RPBE on r2SCAN+rVV10 geometries gives an orthorhombic (Pca2_1) Hf$_{0.5}$Zr$_{0.5}$O$_2$(111) ferroelectric capacitor with Ru(0001) electrodes at zero bias (6 cation planes thick, ordered alloy, hcp Ru strained to fit the film, abrupt single-domain model, polarization counted from cubic fluorite, with Al in place of all the outermost cations and 1/2 O removed for each outermost cation at its top interface, polarized away from the top interface) (remark: the same calculation in HSE06 missed its lab check) an electron injection barrier at the electrode from which the polarization points away of 1.74 eV, a φ$_{Bn}$ at the interface where P points from the film into the electrode of 1.77 eV, a depth of the valence-band maximum below the electrode Fermi level (P away from the interface) of 2.37 eV and a φ$_{Bp}$ at the interface where P points from the film into the electrode of 2.34 eV.

HSE06 band edges on the r2SCAN+rVV10 line-up predicts that a slab of Pca2_1 HfO$_2$(111) in contact on both sides with the (111) surface of short-circuited rhodium electrodes (monodomain ferroelectric 6 cation layers thick, fcc Rh strained to be commensurate with it, sharp interfaces, zero of polarization at cubic fluorite) (remark: this method missed its lab check) has an electron injection barrier at the electrode from which the polarization points away of 2.76 eV, a φ$_{Bn}$ at the interface where P points from the film into the electrode of 2.86 eV, a depth of the valence-band maximum below the electrode Fermi level (P away from the interface) of 3.35 eV and a φ$_{Bp}$ at the interface where P points from the film into the electrode of 3.25 eV.

LDA on r2SCAN+rVV10 geometries predicts that an MFM capacitor at 0 V (ferroelectric: tetragonal P4mm BaTiO$_3$ (001), both electrodes: Pt (001)) (17 cation layers, TiO$_2$-terminated, -1% biaxial strain, fcc Pt strained to match the film, abrupt interfaces, single domain) (remark: the same calculation in HSE06 missed its lab check; sensitive to the k-mesh; carriers spilled into the film in r2SCAN+rVV10, so barriers and fields reflect a pinned band edge, not the interface) has an electron injection barrier at the electrode from which the polarization points away of 0.32 eV, a φ$_{Bn}$ at the interface where P points from the film into the electrode of -0.32 eV, a depth of the valence-band maximum below the electrode Fermi level (P away from the interface) of 1.46 eV and a φ$_{Bp}$ at the interface where P points from the film into the electrode of 2.10 eV.

PBEsol on r2SCAN+rVV10 geometries predicts that a RuAl(001)/BaTiO$_3$(001)/RuAl(001) capacitor (P4mm film, Ru-terminated electrodes) under short-circuit boundary conditions (16 cation planes thick, ending in TiO2 below and BaO above, CsCl-type RuAl strained to fit the film, abrupt single-domain model, polarized toward the top interface) (remark: the same calculation in HSE06 missed its lab check; the electrode is strained by up to 5.9%; carriers spilled into the film in r2SCAN+rVV10, so barriers and fields reflect a pinned band edge, not the interface) has an electron injection barrier at the electrode from which the polarization points away of 0.44 eV, a φ$_{Bn}$ at the interface where P points from the film into the electrode of -0.17 eV, a depth of the valence-band maximum below the electrode Fermi level (P away from the interface) of 1.36 eV and a φ$_{Bp}$ at the interface where P points from the film into the electrode of 1.97 eV.

r2SCAN+rVV10 gives a short-circuited TiN(111)/Hf$_{0.5}$Zr$_{0.5}$O$_2$(001)/TiN(111) capacitor with a polar Pca2_1 film and Ti-terminated electrodes (ordered-alloy film of 8 cation layers, rocksalt TiN strained to the film lattice, monodomain with sharp interfaces, P relative to cubic fluorite, 1/2 N added per outermost cation at the top interface, P directed toward the top electrode) (remark: the same calculation in HSE06 missed its lab check; a band edge is near the Fermi level in r2SCAN+rVV10, so carriers may spill into the film) an electron injection barrier at the electrode from which the polarization points away of 0.83 eV, a φ$_{Bn}$ at the interface where P points from the film into the electrode of 0.30 eV, a depth of the valence-band maximum below the electrode Fermi level (P away from the interface) of 3.75 eV and a φ$_{Bp}$ at the interface where P points from the film into the electrode of 4.28 eV.

LDA on r2SCAN+rVV10 geometries gives an orthorhombic (Pca2_1) Hf$_{0.5}$Zr$_{0.5}$O$_2$(001) ferroelectric capacitor with Mo(110) electrodes at zero bias (8-cation-plane ordered alloy film, ε$_{biaxial}$ = -2%, Mo (bcc) strained to match, abrupt contacts, single-domain state, P vs. cubic fluorite) (remark: the same calculation in HSE06 missed its lab check) an electron injection barrier at the electrode from which the polarization points away of 1.53 eV, a φ$_{Bn}$ at the interface where P points from the film into the electrode of 1.60 eV, a depth of the valence-band maximum below the electrode Fermi level (P away from the interface) of 2.45 eV and a φ$_{Bp}$ at the interface where P points from the film into the electrode of 2.38 eV.

TASK on r2SCAN+rVV10 geometries gives a slab of Pca2_1 HfO$_2$(111) in contact on both sides with the (111) surface of short-circuited aluminum electrodes (monodomain ferroelectric 6 cation layers thick, fcc Al strained to be commensurate with it, sharp interfaces, zero of polarization at cubic fluorite) (remark: the same calculation in HSE06 missed its lab check) an electron injection barrier at the electrode from which the polarization points away of 1.68 eV, a φ$_{Bn}$ at the interface where P points from the film into the electrode of 1.90 eV, a depth of the valence-band maximum below the electrode Fermi level (P away from the interface) of 4.15 eV and a φ$_{Bp}$ at the interface where P points from the film into the electrode of 3.93 eV.

PBEsol with a finer k-mesh on r2SCAN+rVV10 geometries predicts that a hexagonal wurtzite Ga$_{0.67}$Sc$_{0.33}$N(0001) slab between the Ti-terminated (111) surfaces of two TiN electrodes shorted together (thickness: 8 cation planes, alloy ordering: zigzag chains of the minority cation, electrodes: B1 TiN strained to the film, domain state: single) (remark: the same calculation in HSE06 missed its lab check; an interface reacted) has an electron injection barrier at the electrode from which the polarization points away of 1.13 eV, a φ$_{Bn}$ at the interface where P points from the film into the electrode of 0.46 eV, a depth of the valence-band maximum below the electrode Fermi level (P away from the interface) of 1.87 eV and a φ$_{Bp}$ at the interface where P points from the film into the electrode of 2.55 eV.

TASK on r2SCAN+rVV10 geometries gives a short-circuited SrNbO$_3$(001)/wurtzite AlN(0001)/SrNbO$_3$(001) capacitor with SrO-terminated electrodes (cubic-phase perovskite SrNbO$_3$ strained onto a film of 8 cation planes, atomically abrupt contacts, single-domain state) (remark: the same calculation in HSE06 missed its lab check; the electrode is strained by up to 5.7%; an electrode reconstructed; sensitive to spin) an electron injection barrier at the electrode from which the polarization points away of 4.76 eV, a φ$_{Bn}$ at the interface where P points from the film into the electrode of 1.29 eV, a depth of the valence-band maximum below the electrode Fermi level (P away from the interface) of 1.14 eV and a φ$_{Bp}$ at the interface where P points from the film into the electrode of 4.62 eV.

RPBE on r2SCAN+rVV10 geometries predicts that a wurtzite Al$_{0.67}$Sc$_{0.33}$N(0001) film sandwiched between two Ta(111) electrodes under short-circuit boundary conditions (8 cation planes thick, ordered alloy with zigzag chains of the rarer cation, bcc Ta strained to fit the film, single domain) (remark: the same calculation in HSE06 missed its lab check; the electrode is strained by up to 5.3%; an electrode reconstructed; an interface reacted) has an electron injection barrier at the electrode from which the polarization points away of 0.92 eV, a φ$_{Bn}$ at the interface where P points from the film into the electrode of 0.48 eV, a depth of the valence-band maximum below the electrode Fermi level (P away from the interface) of 1.87 eV and a φ$_{Bp}$ at the interface where P points from the film into the electrode of 2.31 eV.

LDA on r2SCAN+rVV10 geometries predicts that a wurtzite Al$_{0.67}$Sc$_{0.33}$N(0001) film sandwiched between two Al(111) electrodes under short-circuit boundary conditions (8 cation planes thick, ordered alloy with zigzag chains of the rarer cation, fcc Al strained to fit the film, abrupt single-domain model, with 1 N added for each outermost cation at its top interface, polarized away from the top interface) (remark: the same calculation in HSE06 missed its lab check; an electrode reconstructed) has an electron injection barrier at the electrode from which the polarization points away of 1.12 eV, a φ$_{Bn}$ at the interface where P points from the film into the electrode of 0.69 eV, a depth of the valence-band maximum below the electrode Fermi level (P away from the interface) of 1.48 eV and a φ$_{Bp}$ at the interface where P points from the film into the electrode of 1.92 eV.

RPBE on r2SCAN+rVV10 geometries gives a short-circuited SrRuO$_3$(001)/wurtzite AlN(0001)/SrRuO$_3$(001) capacitor with RuO$_2$-terminated electrodes (8 cation planes thick, cubic perovskite SrRuO3 strained to fit the film, single domain) (remark: the same calculation in HSE06 missed its lab check; an electrode reconstructed; an interface reacted; sensitive to spin) an electron injection barrier at the electrode from which the polarization points away of 2.75 eV, a φ$_{Bn}$ at the interface where P points from the film into the electrode of 1.96 eV, a depth of the valence-band maximum below the electrode Fermi level (P away from the interface) of 1.56 eV and a φ$_{Bp}$ at the interface where P points from the film into the electrode of 2.35 eV.

RPBE on r2SCAN+rVV10 geometries predicts that a shorted capacitor of tetragonal (P4mm) BaTiO3 (001) between Rh-ended RhAl(001) electrodes (17 cation planes thick, ending in TiO2, CsCl-type RhAl strained to fit the film, abrupt single-domain model) (remark: the same calculation in HSE06 missed its lab check; the electrode is strained by up to 5.7%; carriers spilled into the film in r2SCAN+rVV10, so barriers and fields reflect a pinned band edge, not the interface) has an electron injection barrier at the electrode from which the polarization points away of 0.20 eV, a φ$_{Bn}$ at the interface where P points from the film into the electrode of -0.26 eV, a depth of the valence-band maximum below the electrode Fermi level (P away from the interface) of 1.70 eV and a φ$_{Bp}$ at the interface where P points from the film into the electrode of 2.16 eV.

HSE06 band edges on the r2SCAN+rVV10 line-up predicts that a short-circuited SrIrO$_3$(001)/wurtzite AlN(0001)/SrIrO$_3$(001) capacitor with IrO$_2$-terminated electrodes (8 cation planes thick, cubic perovskite SrIrO3 strained to fit the film, single domain) (remark: this method missed its lab check; an electrode reconstructed; an interface reacted) has an electron injection barrier at the electrode from which the polarization points away of 3.52 eV, a φ$_{Bn}$ at the interface where P points from the film into the electrode of 3.03 eV, a depth of the valence-band maximum below the electrode Fermi level (P away from the interface) of 2.13 eV and a φ$_{Bp}$ at the interface where P points from the film into the electrode of 2.62 eV.

PBEsol with a finer k-mesh on r2SCAN+rVV10 geometries gives a short-circuited metal-ferroelectric-metal capacitor of P4mm PbTiO$_3$(001) with SrO-terminated SrRuO$_3$(001) as the metal (17 cation planes thick, ending in TiO2, cubic perovskite SrRuO3 strained to fit the film, abrupt single-domain model, with Sn in place of all the outermost cations at its top interface, polarized toward the top interface) (remark: the same calculation in HSE06 missed its lab check; sensitive to spin; a band edge is near the Fermi level in r2SCAN+rVV10, so carriers may spill into the film) an electron injection barrier at the electrode from which the polarization points away of 1.00 eV, a φ$_{Bn}$ at the interface where P points from the film into the electrode of -0.11 eV, a depth of the valence-band maximum below the electrode Fermi level (P away from the interface) of 0.55 eV and a φ$_{Bp}$ at the interface where P points from the film into the electrode of 1.66 eV.

PBEsol on r2SCAN+rVV10 geometries predicts that a shorted capacitor of tetragonal (P4mm) BaTiO3 (001) between RuO2-ended SrRuO3(001) electrodes (9 cation planes thick, ending in BaO, cubic perovskite SrRuO3 strained to fit the film, abrupt single-domain model, polarity named as it started) (remark: the same calculation in HSE06 missed its lab check; the film is so thin that its interfaces distort its middle; the film lost most of its polarization as it relaxed) has an electron injection barrier at the electrode from which the polarization points away of 0.46 eV, a φ$_{Bn}$ at the interface where P points from the film into the electrode of 0.40 eV, a depth of the valence-band maximum below the electrode Fermi level (P away from the interface) of 1.32 eV and a φ$_{Bp}$ at the interface where P points from the film into the electrode of 1.38 eV.

r2SCAN+rVV10 predicts that a shorted capacitor of tetragonal (P4mm) KNbO3 (001) between Ru-ended RuAl(001) electrodes (17 cation planes thick, ending in KO, CsCl-type RuAl strained to fit the film, abrupt single-domain model) (remark: the same calculation in HSE06 missed its lab check; the electrode is strained by up to 5.8%; sensitive to the k-mesh; carriers spilled into the film in r2SCAN+rVV10, so barriers and fields reflect a pinned band edge, not the interface) has an electron injection barrier at the electrode from which the polarization points away of 0.10 eV, a φ$_{Bn}$ at the interface where P points from the film into the electrode of -0.34 eV, a depth of the valence-band maximum below the electrode Fermi level (P away from the interface) of 1.88 eV and a φ$_{Bp}$ at the interface where P points from the film into the electrode of 2.32 eV.

r2SCAN+rVV10 gives a w-AlN(0001) parallel-plate capacitor (NbN(110) plates, shorted, V = 0) (sharp-interface monodomain model, 8 cation planes, NbN (NaCl prototype, Fm-3m) strained to the film's in-plane cell) (remark: the same calculation in HSE06 missed its lab check) an electron injection barrier at the electrode from which the polarization points away of 3.03 eV, a φ$_{Bn}$ at the interface where P points from the film into the electrode of 2.29 eV, a depth of the valence-band maximum below the electrode Fermi level (P away from the interface) of 1.87 eV and a φ$_{Bp}$ at the interface where P points from the film into the electrode of 2.62 eV.

LDA on r2SCAN+rVV10 geometries predicts that a shorted capacitor of wurtzite AlN (0001) between MoSi2(110) electrodes (8 cation planes thick, tetragonal MoSi2 strained to fit the film, abrupt single-domain model) (remark: the same calculation in HSE06 missed its lab check; an electrode reconstructed) has an electron injection barrier at the electrode from which the polarization points away of 2.40 eV, a φ$_{Bn}$ at the interface where P points from the film into the electrode of 2.34 eV, a depth of the valence-band maximum below the electrode Fermi level (P away from the interface) of 1.92 eV and a φ$_{Bp}$ at the interface where P points from the film into the electrode of 1.98 eV.

r2SCAN+rVV10 gives a wurtzite Al$_{0.67}$Sc$_{0.33}$N(0001) film sandwiched between two Pt(111) electrodes under short-circuit boundary conditions (8 cation planes thick, ordered alloy with zigzag chains of the rarer cation, fcc Pt strained to fit the film, abrupt single-domain model, with 2/3 N added for each outermost cation at its top interface, polarized away from the top interface) (remark: the same calculation in HSE06 missed its lab check; an electrode reconstructed) an electron injection barrier at the electrode from which the polarization points away of 2.33 eV, a φ$_{Bn}$ at the interface where P points from the film into the electrode of 2.13 eV, a depth of the valence-band maximum below the electrode Fermi level (P away from the interface) of 0.94 eV and a φ$_{Bp}$ at the interface where P points from the film into the electrode of 1.14 eV.

r2SCAN+rVV10 predicts that an orthorhombic (Pca2_1) ZrO$_2$(001) ferroelectric capacitor with Ti(0001) electrodes at zero bias (8 cation monolayers, misfit taken up by straining the hcp Ti, atomically abrupt interfaces, no domain walls, polarization referred to the cubic fluorite structure) (remark: the same calculation in HSE06 missed its lab check; the film became distorted at an interface) has an electron injection barrier at the electrode from which the polarization points away of 0.67 eV, a φ$_{Bn}$ at the interface where P points from the film into the electrode of 0.59 eV, a depth of the valence-band maximum below the electrode Fermi level (P away from the interface) of 3.72 eV and a φ$_{Bp}$ at the interface where P points from the film into the electrode of 3.81 eV.

r2SCAN+rVV10 gives a short-circuited VN(111)/HfO$_2$(001)/VN(111) capacitor with a polar Pca2_1 film and V-terminated electrodes (t$_{FE}$ = 8 cation layers, B1-VN strained to the FE lattice, abrupt monodomain model, P vs. cubic fluorite) (remark: the same calculation in HSE06 missed its lab check) an electron injection barrier at the electrode from which the polarization points away of 1.52 eV, a φ$_{Bn}$ at the interface where P points from the film into the electrode of 1.85 eV, a depth of the valence-band maximum below the electrode Fermi level (P away from the interface) of 3.47 eV and a φ$_{Bp}$ at the interface where P points from the film into the electrode of 3.14 eV.

RPBE on r2SCAN+rVV10 geometries predicts that a shorted capacitor of polar (Pca21) HfO2 (001) between NiO2-ended LaNiO3(001) electrodes (8 cation planes thick, cubic perovskite LaNiO3 strained to fit the film, abrupt single-domain model, polarization counted from cubic fluorite) (remark: the same calculation in HSE06 missed its lab check; the electrode is strained by up to 6.6%; an electrode reconstructed; a band edge is near the Fermi level in r2SCAN+rVV10, so carriers may spill into the film) has an electron injection barrier at the electrode from which the polarization points away of 4.47 eV, a φ$_{Bn}$ at the interface where P points from the film into the electrode of 4.23 eV, a depth of the valence-band maximum below the electrode Fermi level (P away from the interface) of 0.07 eV and a φ$_{Bp}$ at the interface where P points from the film into the electrode of 0.32 eV.

RPBE on r2SCAN+rVV10 geometries predicts that a wurtzite GaN(0001) film sandwiched between two Pt(111) electrodes under short-circuit boundary conditions (idealized single-domain stack with sharp interfaces, film of 8 cation planes, its in-plane lattice imposed on cubic close-packed Pt) (remark: the same calculation in HSE06 missed its lab check; in GaN, electron barriers came out too high and hole barriers too low) has an electron injection barrier at the electrode from which the polarization points away of 1.20 eV, a φ$_{Bn}$ at the interface where P points from the film into the electrode of 1.29 eV, a depth of the valence-band maximum below the electrode Fermi level (P away from the interface) of 0.82 eV and a φ$_{Bp}$ at the interface where P points from the film into the electrode of 0.73 eV.